crystal & symmetry & case & theory & surface formation energy [J m-2] \\
\hline
Ba3BiO6 & P21/c & (11-3) surface & r2SCAN & 0.3 \\